Calculated properties

Si(100)-(2×1), with one H on each dimer atom, band of the bend of SiH bonded to three Si (2 modes per cell) at the reacting site before the step Si-H* + AlMe3 → Si-AlMe2* + CH4, 1.2 nm² cell / r2SCAN+rVV10 (remark: not checked against measurements) / surface-normal component of the infrared intensity per cell 0.2 km/mol
α-cristobalite SiO2(101) with a single-silanol density of 4.9 nm⁻², band of the Si-O stretch of OH bonded to Si (mixed with the motion of the slab's own bonds; the lower in wavenumber of 2 such; one mode per cell) at the reacting site after the step O-SiMe3* + HfCl4 → O-HfCl3* + SiMe3Cl (earlier: SiMe3(NMe2) binds at O-H and loses NMe2 as HNMe2), computational cell 1.6 nm² in area / PBEsol (remark: not checked against measurements; the product may have lower forms; rough, from few k-points) / infrared intensity per cell, sum of the two in-plane polarizations 110 km/mol
hydroxyl-terminated bixbyite In2O3(111) with 3.4 bridging OH groups per square nanometer, band of the antisymmetric Hf-Cl stretch of Cl bonded to Hf (mixed with the antisymmetric In-O stretch of OH bonded to three In; the lower in wavenumber of 2 such; one mode per cell) at the reacting site after the step O-H* + HfCl4 → O-HfCl3* + HCl, computational cell 1.8 nm² in area / rev-vdW-DF2 (remark: not checked against measurements; noisy force constants; the product may have lower forms; less sure, as it couples to atoms that were held) / surface-normal component of the infrared intensity per cell 1.0 km/mol
β-Si3N4(0001) (OH: 6.0 nm⁻², NH: 6.0 nm⁻²), band of the antisymmetric Si-N stretch of NH bonded to two Si (mixed with the bend of OH bonded to Si; one mode per cell) at the reacting site after the step O-H* + HfCl4 → O-HfCl3* + HCl, computational cell 1.5 nm² in area / PBEsol (remark: not checked against measurements; the product may have lower forms) / surface-normal component of the infrared intensity per cell 0.1 km/mol
bare Ir(111), band of the antisymmetric deformation of CH3 bonded to Pt (6 modes per cell) at the reacting site after the step Pt(MeCp)Me3 → C9H15Pt* + H* (Pt(MeCp)Me3 dissociates at a C-H bond of the ring's methyl), 1.0 nm² cell / r2SCAN+rVV10 (remark: not checked against measurements; the product may have lower forms) / surface-normal component of the infrared intensity per cell 6.6 km/mol
bare (0001)-oriented Ru, band of the symmetric C-H stretch of CH3 bonded to N (one mode per cell) at the reacting site after the step NMe2* → NMe* + CH3* (earlier: NMe2 is adsorbed alone), computational cell 1.0 nm² in area / rev-vdW-DF2 (remark: not checked against measurements; the product may have lower forms) / surface-normal component of the infrared intensity per cell 13 km/mol
hydroxylated monoclinic HfO2(-111), with 2.3 terminal OH and 2.3 bridging OH per nm², band of the bend of CH bonded to two C and Hf (mixed with the bend of OH bonded to two Hf; the 6th highest in wavenumber of 6 such; 7 modes per cell) at the reacting site after the step O-H* + HfCp2Cl2 → O-Hf(C5H5)2Cl* + HCl, 1.3 nm² cell / rev-vdW-DF2 (remark: not checked against measurements; the product may have lower forms) / surface-normal component of the infrared intensity per cell 100 km/mol
Si0.5Ge0.5(100) with OH on the Si atom and H on the Ge atom of every dimer, alternating sides along the row, band of the bend of GeH bonded to Ge and two Si (2 modes per cell) at the reacting site before the step O-H* + MoO2Cl2 → O-MoO2Cl* + HCl, computational cell 1.2 nm² in area / r2SCAN+rVV10 (remark: not checked against measurements; one random arrangement of the alloy) / surface-normal component of the infrared intensity per cell 0.7 km/mol
bare (110)-oriented Mo, band of the rock of CH3 bonded to C (mixed with the symmetric N-C stretch of CH bonded to two C and N; the 5th highest in wavenumber of 8 such; one mode per cell) at the reacting site after the step SiH3(NiPr2) → SiH3* + NiPr2*, computational cell 1.1 nm² in area / PBEsol (remark: not checked against measurements; the product may have lower forms) / surface-normal component of the infrared intensity per cell 1.1 km/mol
surface-hydroxylated α-Al2O3(0001) with bridge-bonded OH at an areal density of 15.3 nm⁻², band of the antisymmetric C-H stretch of CH3 bonded to Si (the higher in wavenumber of 2 such; 2 modes per cell) at the reacting site after the step O-H* + O-SiMe2(NMe2)* → (O)2SiMe2* + HNMe2 (earlier: SiMe2(NMe2)2 binds at O-H and loses NMe2 as HNMe2), computational cell 1.4 nm² in area / PBEsol (remark: not checked against measurements; the product may have lower forms) / surface-normal component of the infrared intensity per cell 2.7 km/mol
bare Cu(111), band of the antisymmetric deformation of CH3 bonded to C (2 modes per cell) at the reacting site after the step EtSH → SEt* + H* (EtSH dissociates at a bond to H), 0.9 nm² cell / PBEsol (remark: not checked against measurements; the product may have lower forms) / surface-normal component of the infrared intensity per cell 7.1 km/mol
rutile-phase TiO2(110), clean, band of the Mo-O stretch of O bonded to Mo and Ti (mixed with the symmetric Mo-O stretch of O bonded to Mo and two Ti; one mode per cell) at the reacting site after the step MoO2Cl2 → MoO2Cl* + Cl*, computational cell 1.1 nm² in area / PBEsol (remark: not checked against measurements; the product may have lower forms; rough, from few k-points) / infrared intensity per cell, sum of the two in-plane polarizations 330 km/mol
bare GaN(10-10) surface, band of the antisymmetric C-H stretch of CH3 bonded to N (mixed with the symmetric C-H stretch of CH3 bonded to N; the 3rd highest in wavenumber of 3 such; one mode per cell) at the reacting site after the step Hf(NMe2)4 → Hf(NMe2)3* + NMe2*, computational cell 1.0 nm² in area / rev-vdW-DF2 (remark: not checked against measurements; the product may have lower forms) / surface-normal component of the infrared intensity per cell 0.1 km/mol
W(110) covered by half a monolayer of O in 3-fold hollow sites with (2×1) periodicity, band of the torsion of CH3 bonded to N (mixed with the W-N stretch of N bonded to two C and two W; one mode per cell) at the reacting site after the step SiMe3(NMe2) → SiMe3* + NMe2*, computational cell 1.1 nm² in area / PBEsol (remark: not checked against measurements; the product may have lower forms; less sure, as it couples to atoms that were held) / surface-normal component of the infrared intensity per cell 0.8 km/mol
(10-10) surface of AlN with one NH2 group bonded to each outermost aluminum and one hydrogen atom to each outermost nitrogen, band of the N-H stretch of weakly hydrogen-bonded NH bonded to Al and Si (one mode per cell) at the reacting site after the step N-H* + SiMe3(NMe2) → N-SiMe3* + HNMe2, computational cell 0.9 nm² in area / r2SCAN+rVV10 (remark: not checked against measurements; the product may have lower forms) / surface-normal component of the infrared intensity per cell 0.8 km/mol
a-InGaZnO4 with 6.9 surface OH sites per nm², band of the O-H stretch of OH bonded to Ga (one mode per cell) at the reacting site before the step O-SiH3* + H2O → O-SiH2(OH)* + H2 (earlier: SiH3(NiPr2) binds at O-H and loses NiPr2 as HNiPr2), computational cell 1.2 nm² in area / PBEsol (remark: not checked against measurements; one small patch, and a learned potential made the glass) / surface-normal component of the infrared intensity per cell 4.3 km/mol